Crystal  Space group  Functional  Density [g/cm3]  Mean nearest-neighbour (NN) spacing [Å]  a-axis lattice constant [Å]  c-axis length [Å]  Mean bond length between the Nb site and its 6 nearest neighbours [Å]
NbSSe  #186  PBE+D3(BJ)  5.613  2.508  3.364  12.31  2.532